{"formula": "Si diffusion along the Σ7 (21-30)[0001] symmetric tilt grain boundary in hcp Ru", "xc": "RPBE", "remark": "the same calculation in r2SCAN missed its lab check; may depend on the cell's width", "change in diffusion activation energy from bulk to boundary (direction of lowest activation energy) [eV]": -2.24, "minimum Q_gb plus segregation energy, relative to lattice diffusion [eV]": -3.54}